Relaxed structures from a DFT study of gaseous MgCp(iPr); name: (cyclopentadienyl)(isopropyl)magnesium

They can include metastable forms and fragments. An ion may have rearranged or come apart. Learned potentials proposed many of the starting structures.

The neutral form of MgCp(iPr) (8 C, 12 H and 1 Mg atoms, singlet), relaxed in ωB97X-D3(BJ):
21
pbc="F F F"
Mg -0.347 -0.003 0.255
C -2.118 1.001 -0.86
C -2.125 1.473 0.482
C -2.369 0.363 1.337
C -2.513 -0.795 0.523
C -2.358 -0.4 -0.834
H -1.98 1.612 -1.753
H -1.993 2.509 0.798
H -2.457 0.398 2.424
H -2.731 -1.804 0.877
H -2.435 -1.054 -1.705
C 2.15 -1.52 -0.551
C 1.719 -0.342 0.338
C 2.529 0.917 -0.009
H 1.649 -2.464 -0.274
H 3.242 -1.707 -0.495
H 1.922 -1.336 -1.617
H 1.961 -0.613 1.385
H 3.622 0.739 0.049
H 2.306 1.761 0.666
H 2.327 1.266 -1.038

The cation of MgCp(iPr) (8 C, 12 H and 1 Mg atoms, charge +1, doublet), relaxed in ωB97X-D3(BJ):
21
pbc="F F F"
Mg -0.257 0.074 0.273
C -2.235 -0.974 0.333
C -2.004 -0.518 -1
C -1.928 0.907 -0.972
C -2.108 1.333 0.379
C -2.298 0.17 1.186
H -2.394 -2.009 0.638
H -1.957 -1.145 -1.892
H -1.812 1.56 -1.839
H -2.154 2.367 0.724
H -2.513 0.161 2.256
C 2.217 -1.481 -0.259
C 1.96 -0.267 0.573
C 2.039 1.113 -0.027
H 1.862 -2.406 0.221
H 3.314 -1.6 -0.382
H 1.803 -1.407 -1.28
H 2.13 -0.349 1.656
H 3.107 1.375 -0.182
H 1.639 1.906 0.629
H 1.588 1.189 -1.036

The anion of MgCp(iPr) (8 C, 12 H and 1 Mg atoms, charge -1, doublet), relaxed in ωB97X-D3(BJ):
21
pbc="F F F"
Mg -0.227 -0.011 1.305
C -2.638 -0.284 1.014
C -2.039 -0.841 -0.15
C -1.424 0.212 -0.871
C -1.623 1.415 -0.15
C -2.379 1.11 1.015
H -3.18 -0.835 1.785
H -2.05 -1.894 -0.437
H -0.851 0.107 -1.793
H -1.254 2.403 -0.436
H -2.691 1.818 1.784
C 1.794 -1.554 -0.434
C 1.728 -0.284 0.42
C 2.158 0.934 -0.403
H 1.565 -2.462 0.155
H 2.793 -1.715 -0.901
H 1.064 -1.524 -1.266
H 2.44 -0.398 1.261
H 3.164 0.815 -0.868
H 2.194 1.856 0.207
H 1.455 1.133 -1.235
